With DD-r2SCAN, we obtain for a hydrogen interstitial neighboring carbon at the oxygen position in cubic In2O3 (total spin moment of 1 μB in the +2 charge state and 0 μB in the +1 charge state) (remark: it has rearranged away from the named sites; one charge is never the lowest (negative U); a lower electronic state was found; the host also self-traps holes; such values missed their lab check) an emission bandwidth at 0 K for hole capture by a center of charge +1 of 0.46 eV. With r2SCAN on HSE06 geometries, we obtain for a hydrogen interstitial neighboring chlorine at the oxygen position in monoclinic ZrO2 (charge +1, spin 1/2, on the O site with 3 Zr at a mean 2.09 Å, about C1 symmetry, nucleus: O with 4 Zr at 2.14 to 2.27 Å, 2.2 Å from the atom with the most spin) (remark: this charge is never the stable one; in a test radical the isotropic part was over 25% off the all-electron value) an isotropic hyperfine interaction with the oxygen-17 nucleus of -0.33 MHz and a ¹⁷O dipolar hyperfine coupling T (A∥ = a_iso + 2T) of -2.59 MHz. Calculations on a Zn atom (bonded to 4 O; 2.33 Å from the defect) at an O vacancy with one H 2.6 Å away (charge -1; as H on metal; the missing O was bonded to 2 In and 1 Zn; the metals nearest to the vacant site are Zn at 1.7 Å, In at 1.7 Å, In at 1.9 Å, In at 3.2 Å and Zn at 3.7 Å) in amorphous In-Zn-O with In:Zn = 1:2 with DFT-r2SCAN (remark: not checked against measurements; a learned potential made the glass; metals trap two of the electrons, and in HSE06 such forms are almost never as stable as charge +1; without the cell's charged background, about 0.2 eV higher per unit of positive charge; with the core hole its sign may differ) yield an initial-state chemical shift of the Zn 1s binding energy from its mean in the defect-free film of 0.01 eV and an initial-state Zn 1s core-level shift (CLS) from the same atom's binding energy in the pristine structure of 0.23 eV. With RPBE//r2SCAN+rVV10, we obtain for the reaction SiHCl3(g) → SiHCl2* + Cl* (dissociative adsorption) at the two atoms of one dimer (bare Si and bare Si) on otherwise H-covered 3C-SiC(001)-2×1 (surface cell area 1.52 nm²) (remark: not checked against measurements) a binding energy before reaction (negative if bound) of 0.29 eV and a reaction energy with the separated reactants as the zero of energy, to the product of -1.65 eV. Calculations on P at the Σ7(321)[-111] symmetric tilt GB in fcc Cu (substitutional at Cu site, 4.18 solute atoms/nm²) with LAK + Landauer transport (remark: the same calculation in r2SCAN missed its lab check on pure metals' clean boundaries; may not be converged) yield an excess specific resistance relative to the clean boundary of 0.391 fΩ m², a specific resistance of 0.553 fΩ m², a 1 − T̄ (T̄ = mean electron transmission probability) of 38.7 % and a Landauer conductance per unit area of 0.6990 ×10¹⁵ S/m². With r2SCAN on HSE06 geometries, we obtain for boron at the gallium position neighboring aluminum at the gallium position in GaN (q = +1, S = 1/2, approximate Cs symmetry) a N↑ − N↓ summed over all Al atoms of 0.00 electrons, a N↑ − N↓ summed over all B atoms of 0.00 electrons, a N↑ − N↓ summed over all Ga atoms of -0.01 electrons and a N↑ − N↓ summed over all N atoms of 1.02 electrons. With rev-vdW-DF2 on r2SCAN+rVV10 geometries, we obtain for one H2O molecule in amorphous-phase GeO2 (closest guest–host pair H···O at 1.93 Å, in one cell's bottleneck centred 2.01 Å from the nearest atom of the glass without the guest) (remark: not checked against measurements; a learned potential made the glass; one of the path's saddles is unconfirmed, so the barrier may be too low; a lower path may be missing) an energy barrier for permeation from the gas phase to the highest saddle point on the most favourable path through the glass of 0.00 eV and an ETS − E_min for diffusion (TS: highest point of the easiest path through the glass, min: lowest-energy site) of 1.21 eV. With HSE06 on r2SCAN geometries, we obtain for O-doped AlP (F-43m, 7.6×10²⁰ cm⁻³, 3.12% of P sites substituted) (without spin-orbit coupling, r2SCAN cell size and shape kept as before doping, periodically spaced neutral dopants, local point group 3m) (remark: not checked against measurements) a theoretical Eg (undoped host) of 2.285 eV. With PBEsol on HSE06 geometries, we obtain for Sn on Si's site next to interstitial Cu in diamond cubic Si [Fd-3m] (charge 0, spin 1/2, about C2v symmetry, nucleus: Cu with 9 Si at 2.44 to 2.79 Å and 1 Sn at 2.77 Å, part of the defect and with the most spin) (remark: probably depends on the cell's size) a Voronoi spin population of the atom of 0.089 electrons. With HSE06 on r2SCAN geometries, we obtain for an O atom (bonded to 2 In and 2 Ga at 1.91 to 2.28 Å) in a-In–Ga–Zn–O with cation ratio In:Ga:Zn = 3:2:1 (pristine, quenched model 3) (remark: such values missed their lab check; a learned potential made the glass; the sign means little, as η is near 1) a nuclear quadrupole coupling constant C_Q of ¹⁷O of 2.64 MHz. Calculations on an O atom (bonded to 3 Ga; 2.89 Å from the defect) at an O vacancy holding one H (charge -1; as H on metal; the missing O was bonded to 2 In and 2 Ga; nearest metals In at 1.8 Å, Ga at 2.0 Å, In at 2.1 Å, Ga at 2.5 Å and Ga at 3.7 Å) in amorphous In-Ga-O with In:Ga = 1:2 with DFT-r2SCAN (remark: not checked against measurements; a learned potential made the glass; metals trap two of the electrons, and in HSE06 such forms are almost never as stable as charge +1; without the cell's charged background, about 0.2 eV higher per unit of positive charge; with the core hole its sign may differ) yield an initial-state chemical shift of the O 1s binding energy from its mean in the defect-free film of 0.14 eV and an initial-state O 1s core-level shift (CLS) from the same atom's binding energy in the pristine structure of -0.07 eV. Calculations on interstitial carbon in a monoclinic HfO2(010) stack between TiN(001) electrodes, enriched by 7.5 O per nm² (interface 1, 0.7 Å from the electrode's surface plane, 9.4×10¹³ /cm²) with LAK (remark: one site in one model; another form of the defect shifts it differently; only its sign was checked against measurements) yield a shift of the metal/oxide barrier for electrons (positive toward higher effective work function) of 0.02 eV. With rev-vdW-DF2, we obtain for Ni in place of one Si atom in the top plane of the Si/Ti-terminated C54-TiSi2(131) surface (axes a < b < c, Ni relaxes off the site) (remark: this method missed its lab check on pure metals) an E_sub (Ni replacing Si, vs. solid Si and FM solid Ni) of 0.82 eV and a segregation energy relative to the equivalent site 4.6 Å below the surface (negative if this site is favored) of -0.30 eV. Calculations on an aluminum vacancy neighboring hafnium at the aluminum position in θ-Al2O3 (minimum-energy configuration at every charge state) with DD-r2SCAN (remark: its two charges lie on unlike sites or axes; not checked against measurements) yield a transition level ε(-2/-1) measured from the VBM of 3.27 eV, a pressure coefficient of the (-1/-2) transition level relative to the valence band maximum of -19 meV/GPa and a d[EC − ε(-1/-2)]/dP of 64 meV/GPa. Calculations on rhenium at the zirconium position in Pb2ZrTiO6 [R3m] (using elemental reference phases for the atomic chemical potentials) with DFT-HSE06 (remark: a hybrid suits this metal reservoir poorly; not checked against measurements) yield a defect formation energy E^f for a mid-gap Fermi level of 6.26 eV, a defect charge state q (EF at midgap) of 2 e, an energy of formation for net charge +3 with the electron chemical potential at the VBM of 0.49 eV, an energy of formation for net charge +2 with the electron chemical potential at the VBM of 2.34 eV, an energy of formation for net charge +1 with the electron chemical potential at the VBM of 4.51 eV and an energy of formation for net charge 0 with the electron chemical potential at the VBM of 6.70 eV. With DD-PBE0 on HSE06 geometries, we obtain for palladium at the aluminum position in AlN (charge +2, spin 1/2, about Cs symmetry, nucleus: Al with 4 N at 1.86 to 1.95 Å, 3.21 Å from the atom with the most spin, mean of 2 alike) a ²⁷Al quadrupolar coupling constant of 7.11 MHz and a Voronoi spin population of the atom of 0.004 electrons.